Q: What does HSE06 give for Ir4Mg3Si (space group I4/mmm, No. 139) (keeping the Ir4Zn3Si lattice)?
A: The DOS within ~0.2 eV of EF is 0.206 states/eV per atom, the Hill shear modulus is 131.5 GPa, the VRH-averaged elastic modulus E is 333.6 GPa, the C11 is 431.3 GPa, the C12 is 151.6 GPa and the C13 is 155.6 GPa.

Q: What does HSE06 give for Fr2CuCl5 (space group P4/mmm, No. 123) (biaxially strained by +0.75% in the (001) plane)?
A: The theoretical band gap is 0.0 eV.

Task: estimate the LDA result for YScAu2Cd2 (space group P4/mmm, No. 123).
Answer: DOS within ~0.2 eV of EF 0.489 states/eV per atom

Task: estimate the PET-OMat-S (machine-learned potential) result for Sc2HfIn (space group P4/mmm, No. 123).
Answer: lowest optical-branch frequency at the BZ center (negative for an imaginary mode) 91.78 1/cm

Task: estimate the PBEsol result for La4AgS7 (space group C2/m, No. 12) (+2.4% biaxial (010) strain at constant perpendicular cell length) (remark: doubtful: a missing or small moment may come from starting with too little spin, or none).
Answer: DOS within ~0.4 eV of EF 0.060 states/eV per atom

Q: What does HISS give for Ca3Ag2Ga (space group P4/mmm, No. 123) (remark: doubtful)?
A: The C11 is 54.08 GPa, the C12 is 21.96 GPa and the C33 is 52.13 GPa.

Task: estimate the MS1 result for ordered AlP0.5Sb0.5 (space group I-42d, No. 122).
Answer: hole conductivity effective mass (directional harmonic mean) 0.366 m₀

Q: What does mBEEF give for Mg2PdAl (space group P4/mmm) (-3.6% uniaxial strain along [100], other dimensions held)?
A: The DOS within ~0.2 eV of EF is 0.309 states/eV per atom, the Fermi velocity averaged over the Fermi surface is 9.630 10⁵ m/s, the strain-induced change in total energy is 6.683 meV per atom and the stress along the uniaxial loading direction (positive for tension) is -3.850 GPa.

Q: What does PBEsol give for WCo5 (space group Cmmm)?
A: The volume per atom is 11 Å^3/atom.

Task: estimate the PET-OMat-S (machine-learned potential) result for Ti2MnIr2PdIn2 (space group P-4m2, No. 115).
Answer: lowest optical-branch frequency at the BZ center (negative for an imaginary mode) 80.10 1/cm

Task: estimate the r2SCAN result for CsMg3CdAs3 (space group Pmm2, No. 25).
Answer: volume per atom 27 Å^3/atom

Task: estimate the PET-OMAD-S (machine-learned potential) result for Zr5TaGe4 (space group P4/m, No. 83) (biaxially strained by -1% in the (001) plane).
Answer: volume per atom 18 Å^3/atom

Q: What does r2SCAN give for orthorhombic yttrium chromite (+1.6% uniaxial deformation along [100]) (remark: not the ground state; doubtful: the result may have an error that comes from the set-up or the analysis)?
A: The CBM effective mass is 1.60 m₀.

Q: What does r2SCAN give for SrFeBi2O6 (space group R3, No. 146) (+1% uniaxial deformation along [0001])?
A: The average strain perpendicular to the loading direction is -0.260 %.

Q: What does r2SCAN give for Be3Zn4S5Se2 (space group R3m, No. 160) (applied [1-100]–[0001] shear of +6.75%)?
A: The hole conductivity effective mass (directional harmonic mean) is 0.556 m₀, the strain-induced change in total energy is 9.385 meV per atom and the shear stress is 2.435 GPa.

Task: estimate the PBEsol result for MgHg3Se2Te2 (space group Cmmm).
Answer: formation energy per atom -0.2 eV atom⁻¹